Calculated properties

Au₃La₃Pd₂ (110) surface [Cmcm], film 7.7 angstroms in thickness by r²SCAN+SOC → vacuum work function 3.09 eV
Fe8Si [I4/mmm], (101) surface, 9.3 Å film by HSE06 → vacuum work function 3.92 eV